DFT results

crystal  space group  system  theory  calculated band gap [eV]
In2Ge2S7  Fd-3m  at 2 GPa  SOGGA  0.00